Computed values

Ba2PdZnAl6 intermetallic [R-3m, No. 166] by r2SCAN meta-GGA -> calculated Eg 0.0 eV
C26H24CdF2N8O10 [P-1] by r²SCAN+rVV10 -> calculated Eg 3.3 eV
CaY4Pt5 intermetallic [P4/mmm, No. 123] by r2SCAN meta-GGA -> interband imaginary permittivity ε″ at 3 eV 5.6, interband imaginary permittivity ε″ at 5 eV 11
GeLa2P [Cmcm, No. 63] by r²SCAN+rVV10 -> interband imaginary permittivity ε″ at 0.5 eV 17, interband imaginary permittivity ε″ at 0.75 eV 14, interband imaginary permittivity ε″ at 1 eV 15, interband imaginary permittivity ε″ at 1.25 eV 15, interband imaginary permittivity ε″ at 1.5 eV 11, interband imaginary permittivity ε″ at 2 eV 10
AsCuGa2Te2 [I-4m2, No. 119] by r²SCAN+rVV10 -> calculated minimum direct band gap with spin-orbit coupling 0.26 eV
WNi4Pt5 intermetallic [P4/mmm, No. 123] by r2SCAN meta-GGA (remark: metallic, and in good metals electrons carry most of the heat) -> Pugh's ratio B/G 2.25, speed of sound (longitudinal) 4.76 km s⁻¹, shear wave velocity 2.51 km s⁻¹, average speed of sound 2.81 km s⁻¹, T_Debye 351 K, minimum lattice thermal conductivity 0.96 W m-1 K-1
Li2Pd(OH)6·2H2O [P2_1/c, No. 14] by r²SCAN+rVV10 -> volume 7 Å^3/atom
C2H8CaN8O6 [C2/c] by r²SCAN+rVV10 -> average Ca Bader charge 1.68 e, average C Bader charge 1.03 e, average O Bader charge -1.07 e, average N Bader charge -0.29 e, average H Bader charge 0.63 e
Ti4RuIr3 intermetallic [Fmmm, No. 69] by r2SCAN meta-GGA (remark: metallic, and in good metals electrons carry most of the heat) -> Pugh's ratio B/G 2.66, speed of sound (longitudinal) 5.41 km s⁻¹, shear wave velocity 2.71 km s⁻¹, average speed of sound 3.04 km s⁻¹, T_Debye 369 K, minimum lattice thermal conductivity 1.0 W m-1 K-1
Ba3Pt2 intermetallic [R-3m, No. 166] by r²SCAN+rVV10 -> optical reflectivity R at 450 nm 34 %, optical reflectivity R at 550 nm 25 %, optical reflectivity R at 633 nm 23 %, optical reflectivity R at 650 nm 23 %
AcCr4Am3O12 (actinium chromium americium oxide) [Pm, No. 6] by r²SCAN+U -> valence band edge splitting ΔEv between spin channels 0.93 eV, fully spin-polarised energy range at the bottom of the conduction band 1.65 eV
Ba2UO2N2 [I4/mmm] by r2SCAN meta-GGA -> principal component of the electric field gradient at the oxygen site -1.22 ×10²¹ V/m², asymmetry parameter of the electric field gradient at O 0.00, magnitude of CQ(O) 0.755 MHz, highest-frequency O NQR line 0.226 MHz, principal component of the electric field gradient at the nitrogen site -0.83 ×10²¹ V/m², asymmetry parameter of the electric field gradient at N 0.23
PrNiGa2 intermetallic [Cmmm, No. 65] by r2SCAN meta-GGA -> average Pr Bader charge 1.51 e, average Ni Bader charge -0.67 e, average Ga Bader charge -0.42 e
La4RhPd [P4/mcc] by r2SCAN meta-GGA -> principal component of the electric field gradient at the lanthanum site 12.1 ×10²¹ V/m², asymmetry parameter of the electric field gradient at La 0.78, magnitude of CQ(La) 60.4 MHz, highest-frequency La NQR line 12.1 MHz, principal component of the electric field gradient at the rhodium site -3.70 ×10²¹ V/m², asymmetry parameter of the electric field gradient at Rh 0.00
EuPd2Pt3 intermetallic [P6/mmm, No. 191] by r2SCAN meta-GGA -> average Bader volume of Eu 18.2 Å3, average Bader volume of Pd 16.3 Å3, average Bader volume of Pt 19.6 Å3
ZrCuAu2Zn2 intermetallic [P-3m1, No. 164] by r2SCAN meta-GGA -> NN Au–Zn separation 2.56 Å, NN Cu–Zn separation 2.77 Å, NN Zr–Au separation 2.91 Å
Ca3Ni2Sn3 [Cmcm] by r2SCAN meta-GGA -> abs. cross section per particle volume (small sphere in water, 400–700 nm) 21 μm²/μm³, abs. cross section per particle volume (small sphere in water, 700–1350 nm) 7.8 μm²/μm³
HfCrMn intermetallic [Imma, No. 74] by r2SCAN meta-GGA -> optical reflectivity R at 450 nm 54 %, optical reflectivity R at 550 nm 54 %, optical reflectivity R at 633 nm 54 %, optical reflectivity R at 650 nm 54 %
Y5AlS4 (yttrium aluminum sulfide) [I4/m, No. 87] by r2SCAN meta-GGA -> interband imaginary permittivity ε″ at 3 eV 6.9, interband imaginary permittivity ε″ at 5 eV 4.7
Li15Ta16O48 (lithium tantalum oxide) [R3, No. 146] by r2SCAN meta-GGA -> density ρ 7.42 g cm⁻³
Rh7Te (rhodium telluride) [Fm-3m, No. 225] by r2SCAN meta-GGA -> N_4d(EF) of Rh in states/(eV·Rh atom) 1.00, N_5s(EF) of Te in states/(eV·Te atom) 0.049, N_5p(EF) of Te in states/(eV·Te atom) 0.081
Hf4BC2 [Cmcm] by r2SCAN meta-GGA -> average Bader volume of Hf 13.5 Å3, average Bader volume of B 17.8 Å3, average Bader volume of C 14.1 Å3
Sc5Pt4Al intermetallic [P4/mmm, No. 123] by r2SCAN meta-GGA -> wavelength of the dip in reflectivity 440 nm, reflectance R(λ_dip) 27 %
Na3VO2(HIO6)·5H2O [P-1, No. 2] by r²SCAN+rVV10 -> m*e (∥ layers) 31 m₀, electron DOS mass mde 14 m₀, effective density of states in the conduction band at room temperature 1.3e+21 cm^-3, spacing of the two lowest CBs 0.21 eV, hole eff. mass 43 m₀, in-plane hole effective mass 35 m₀